PbAs2Se2Te2 (space group R-3m), sheet, 2 layers by HSEsol => computed energy band gap 0.72 eV
Pd<sub>2</sub>Si (space group P31m, no. 157), Zn dopant on a Si site (site 2 of 2), substitution level 1/9 by DFT-PBEsol => density of states within about 0.4 eV of the Fermi energy 0.305 states/eV per atom
InAlO<sub>3</sub> (space group R3c, no. 161), (11-20) face, 7.7 Å thick film by PBE+D3 => conduction band minimum below the vacuum level 4.89 eV
zincblende SiGe, (110) face, film thickness: 5.9 Å, termination: H by DFT-PBE => ionization potential 4.74 eV
Ti<sub>4</sub>CN<sub>3</sub> (space group Cmmm, no. 65), neutral vacancy on the Ti sublattice (next to 1 C and 5 N), 32-atom host supercell, chemical potentials taken from the elemental phases by MACE-MPA-0 (machine-learned potential) => E<sub>form</sub> 4.41 eV
Mo<sub>4</sub>SSe<sub>7</sub> (space group P3m1, no. 156), neutral Se antisite on the Mo site (site 1 of 4), 36-site supercell by r2SCAN+D3(BJ) => total spin moment m<sub>s</sub> of the cell 0.083 Bohr magnetons, highest spin moment of any atom 0.033 Bohr magnetons
RbLuOS (space group R3m, no. 160), (11-20) face, 5.5 Å thick film by PBE+D3(BJ) => conduction band minimum below the vacuum level 2.22 eV
BaPbSr<sub>2</sub>Ti<sub>4</sub>O<sub>12</sub> (space group P4/mmm, no. 123) by DFT-PBE => E<sub>f</sub> -2.89 eV per atom
beta-MgCl2 (space group P-3m1), sheet, 2 layers by PBE+D3 => ionization potential 8.20 eV
Ti<sub>2</sub>NbN<sub>3</sub> (space group I4/mmm, no. 139), (001) face, 19.2 Å thick film by DFT-PBEsol => mean distance to the closest neighbouring atom 2.088 Å, separation of the film's two opposite outermost atomic planes 17.30 Å, minimum nearest-neighbour distance 2.038 Å
(11-20) Cs2TiPCl surface (space group No. 187), 4.3 Å thick by DFT-HSE06 (remark: doubtful: this k-mesh is coarse for a metal) => conduction band minimum below the vacuum level 1.84 eV
WMoSe<sub>2</sub>Te<sub>2</sub> (space group P3m1, no. 156), Ti dopant on a W site, substitution level 1/4 by mBJ (remark: doubtful: the moment doesn't fit the electron count, so bands are partly filled on this k-mesh) => total spin moment m<sub>s</sub> of the cell 0.994 Bohr magnetons, highest spin moment of any atom 0.206 Bohr magnetons
Pb3Sn2SeSTe3 (space group #5) by MACE-MPA-0 (machine-learned potential) => highest Γ-point phonon frequency of the simulation cell 176.3 cm-1
matlockite PbFCl, neutral vacancy on the F sublattice, 24-atom host supercell, chemical potentials taken from the elemental phases by SevenNet-0 (machine-learned potential) => E<sub>form</sub> 3.80 eV
rocksalt BaTe, neutral vacancy on the Te sublattice, 32-atom simulation cell, Te-rich chemical potentials by DFT (LDA) => E<sub>form</sub> 3.84 eV
CuAl4 (space group Immm), (001) surface, 21.1 Å film by DFT (LDA) (remark: doubtful: it includes the strain energy of another functional's geometry) => surface formation energy 1.02 J/m2